DFT results

Q: What does LDA give for a two-dimensional structure of Pt₃TeS₂Se₃ (biaxial in-plane strain ε = -1%)?
A: The CBM depth below vacuum is 4.47 eV.

Task: estimate the PBE result for SrPbTi₂O₆ (Cmcm).
Answer: formation energy from the elements -2.72 eV atom⁻¹